{"compound": "amorphous SiO₂ surface bearing 4.1 OH groups per nm²", "system": "reaction WCl5 → WCl4* + Cl*, cell footprint 1.45 nm²", "method": "optB88-vdW//r2SCAN+rVV10", "remark": "r2SCAN+rVV10 missed its lab check on barriers; one patch of a glass that a learned potential made; the slab has a lower form", "activation barrier from the adsorbed state [eV]": 2.86, "energy of the transition state with respect to the separated reactants [eV]": 1.72}
{"compound": "otherwise H-covered Si(001)-2×1, calculated in a cell of four dimers", "system": "reaction Cl* + H* → HCl(g) (recombinative desorption) at the two atoms of one dimer (Si-Cl and Si-H), cell cross-section 1.18 nm² parallel to the surface", "method": "r2SCAN+rVV10", "remark": "this method missed its lab check on barriers; no saddle was found", "reaction barrier [eV]": 3.07}